In₂GaAs₃ (I4̄m2, No. 119), arsenic-site selenium (Se_As) (next to 2 Ga and 2 In), 1 of 15 replaced
functional: PET-OMAD-S+D3(BJ) (machine-learned potential)
ΔE_sub: -0.4 eV

In5P2As3 (Cm), Si substituting for P (site 2 of 2), 1 in 6
functional: PBEsol
remark: doubtful
ΔE_sub: 1.4 eV